Calculated properties

Within PBE+D3, γ-Si₃N₄ (Fd3̄m, #227) is found to have an energy per atom referenced to the P63/m structure of 81.75 meV/atom.